Crystal	Space group	Method	Result
ZrTiMo	Imma, no. 74	r2SCAN	magnitude of e²qQ/h at the Ti site 14.3 MHz; highest ν_NQR(Ti) 2.83 MHz; principal component of the electric field gradient at the molybdenum site 10.3 ×10²¹ V/m²; Mo quadrupolar asymmetry parameter ηQ 1; magnitude of e²qQ/h at the Mo site 5.50 MHz; highest ν_NQR(Mo) 1.46 MHz
Zr2GaC	R-3m, no. 166	r2SCAN	principal component of the electric field gradient at the zirconium site 3.67 ×10²¹ V/m²; Zr quadrupolar asymmetry parameter ηQ 0.00; magnitude of e²qQ/h at the Zr site 15.6 MHz; highest ν_NQR(Zr) 4.69 MHz; principal component of the electric field gradient at the gallium site -17.6 ×10²¹ V/m²; Ga quadrupolar asymmetry parameter ηQ 0.00
La2MgCoO6	R-3, no. 148	r2SCAN+U	elastic constant C11 253 GPa; elastic constant C12 127 GPa; elastic constant C13 110 GPa; elastic constant C33 297 GPa; elastic constant C44 76.3 GPa; elastic constant C14 10.0 GPa
SmErIn2Se4	P2/m, no. 10	r2SCAN+rVV10	nearest-neighbour Er–Se distance 2.84 Å; nearest-neighbour Sm–Se distance 2.91 Å; nearest-neighbour In–Se distance 3.22 Å
Zr20Si13	P2/m	r2SCAN	ρλ along the worst axis 41.3 ×10⁻¹⁶ Ω m²
NaClO2	C2/c	r2SCAN shifted to the HSE06 gap	static refractive index n(0) 1.65; ε∞ 2.71; refractive index n (λ = 589 nm) 1.67; optical birefringence (λ → ∞) 0.383; birefringence (λ = 589 nm) 0.404; Abbe number 42
C6H6AsBrO3	P2_1/c, no. 14	r2SCAN+rVV10	magnitude of e²qQ/h at the Br site 551 MHz; highest ν_NQR(Br) 276 MHz
Mg4NiAg	P4/mmm, no. 123	r2SCAN	bare Drude plasma energy 6.68 eV; smallest eigenvalue of the unscreened plasma frequency tensor 6.53 eV; energy of the lowest-lying plasmon 11.02 eV; LSPR quality factor −ε′/ε″ (λ = 633 nm) 0.32; solar absorptance at zero transmittance 27 %; daylight transmittance of a 10 nm film 18 %
CaLaIrGe2	C2/m, no. 12	r2SCAN	ωp 3.03 eV; root-mean-square Fermi velocity 4.14 ×10⁵ m/s; product of electrical resistivity ρ and carrier mean free path λ 24.8 ×10⁻¹⁶ Ω m²; smallest intraband plasma frequency 1.65 eV; maximum plasma frequency 4.10 eV; figure of merit ρλ along the optimal transport axis 14.9 ×10⁻¹⁶ Ω m²
LiGeF5	C2/c, no. 15	HSE06	computed Eg (direct) 8.10 eV; computed energy gap including spin-orbit interaction 8.10 eV
FePt5	P-62m, no. 189	r2SCAN	magnetic moment per atom 0.90 μB/atom
FrVCl3	P6_3/mmc, no. 194	HSE06	largest unsigned sphere-projected magnetic moment among vanadium sites 2.45 μB